Simulation summary

triclinic C7H2N2S2F3 in P-1, no. 2, gap: HSE06, wavelength: 589, thickness: 500 by an independent-particle absorption spectrum (r2SCAN, shifted to HSE06's gap) → calculated blueshift of the optical absorption onset from the electronic band gap 0.02 eV, RI at 589 nm 2.06, Δn(589 nm) 0.479